With MACE-MPA-0 (machine-learned potential), we obtain for Cs2NO8I in I-4m2 a formation enthalpy of -0.69 eV per atom.